Computed values

| compound | symmetry | method | direct absorption at 589 nm [per μm] |
|---|---|---|---|
| monoclinic Ac<sub>5</sub>Ru<sub>2</sub>O<sub>12</sub> | #12 | r2SCAN shifted to the HSE06 gap | 1.7 |
| Mg3MoH6 | R-3 | r2SCAN shifted to the HSE06 gap | 22 |
| monoclinic NpO<sub>3</sub>F<sub>2</sub> | #12 | r2SCAN shifted to the HSE06 gap with spin–orbit coupling | 4.0 |
| C4H4N2NiO10V4 | Cmcm | r2SCAN+rVV10 shifted to the HSE06 gap | 24 |
| triclinic Au<sub>2</sub>SeCl<sub>2</sub> | #2 | r2SCAN+rVV10 shifted to the HSE06 gap | 53 |
| monoclinic Ba<sub>2</sub>AgUO<sub>6</sub> | #12 | r2SCAN shifted to the HSE06 gap | 18 |
| trigonal RbSnVCl<sub>6</sub> | #149 | r2SCAN+U+rVV10 shifted to the HSE06 gap | 11 |
| orthorhombic Na<sub>2</sub>LiRhH<sub>4</sub> | #63 | r2SCAN shifted to the HSE06 gap | 30 |